* a-SiO2 with an OH site density of 4.1 sites/nm², reaction Ru(tmm)(CO)3 → Ru(tmm)(CO)2* + CO (Ru(tmm)(CO)3 = tricarbonyl(trimethylenemethane)ruthenium) at a full inhibitor layer of butanoic acid (bound by nPrCOOH + OH* → C4H7O2* + H2O; 3.4 per nm²), 1.45 nm² cell, gas at 10 Pa: transition-state theory on HSE06-D3(BJ)//r2SCAN+rVV10 (remark: not checked against measurements; one patch of a glass that a learned potential made; the separated products may be too high; the slab has a lower form; with estimated vibrations) Arrhenius activation energy of desorption of the gaseous product (250 °C) 0.29 eV, log10 of the rate constant of desorption of the gaseous product in s⁻¹ (250 °C) 12.3
* a-Si3N4 surface bearing 4.3 NH2 groups and 4.3 NH groups per nm², reaction N-H* + Si2Cl6 → N-Si(SiCl3)Cl2* + HCl, 1.16 nm² cell, gas at 10 Pa: transition-state theory on r2SCAN+rVV10 (remark: not checked against measurements; its edge-sharing tetrahedra may be unusually reactive; one patch of a glass that a learned potential made; the adsorbed by-product has given its proton to another atom; the slab has a lower form) Arrhenius activation energy of desorption of the gaseous product (250 °C) 0.73 eV, log10 of the prefactor of desorption of the gaseous product in s⁻¹ (250 °C) 16.5, log10 of the rate constant of desorption of the gaseous product in s⁻¹ (250 °C) 9.5